DFT results

According to DFT-HSE06, orthorhombic Cs2SrClI3 in Immm has a theoretical band gap Eg of 4.86 eV.